formula, symmetry, method, remark, result
tetragonal EuCuSF, P4/nmm, PBEsol+SOC, -, magnetic moment per atom 1.7 μB/atom
cubic MgInGa₄Se₈, F-43m, MACE-MPA-0 (machine-learned potential), without LO-TO splitting, highest Γ-point phonon frequency 239 cm-1
tetragonal V₂Co, I4/mcm, BEEF-vdW, -, D(E) averaged from about 0.2 eV below to about 0.2 eV above EF 1.167 states/eV per atom; VRH shear modulus G 63.65 GPa; VRH Young's modulus 172.9 GPa; elastic tensor component C11 293.1 GPa; elastic tensor component C12 178.7 GPa; elastic tensor component C13 133.3 GPa
TlVF6, R-3m, HSE06, -, ρ_calc 4.527 g/cm^3; average nearest-neighbor distance ⟨dNN⟩ 1.931 angstrom; unit cell dimension a 7.754 angstrom; cell length c 7.803 angstrom; avg. NN distance at the V site (6 neighbors) 1.771 angstrom